Calculated properties

At the r2SCAN+rVV10 level, KPuSn2Cl8 [P-1, #2] shows an energy separation to the next valence band of the same spin of 0.12 eV and an energy spacing ΔE between the α- and β-spin valence-band tops of 1.08 eV.

According to r2SCAN+rVV10, C14H12FeN2O6 [C2/c] has an energy separation to the next valence band of the same spin of 0.00 eV.

At the r2SCAN level, CsBaPdO3 [C2/m] shows an energy separation to the next valence band of the same spin of 0.00 eV.

According to r2SCAN+U, Fe15O16 [P1, #1] has an energy separation to the next valence band of the same spin of 0.11 eV and an energy spacing ΔE between the α- and β-spin valence-band tops of 0.06 eV.

According to r2SCAN, Cs3Pu(PO4)2 [C2/m, #12] has an energy separation to the next valence band of the same spin of 0.13 eV and an energy spacing ΔE between the α- and β-spin valence-band tops of 2.71 eV.

At the r2SCAN+rVV10 level, Na3Y2PuTe6 [C2/m, #12] shows an energy separation to the next valence band of the same spin of 0.04 eV.

At the r2SCAN+U level, Ni2Pt3O8 [C2/m] shows an energy separation to the next valence band of the same spin of 0.25 eV.

According to r2SCAN+rVV10, Na2TbPuTe4 [P2/m, #10] has an energy separation to the next valence band of the same spin of 0.12 eV.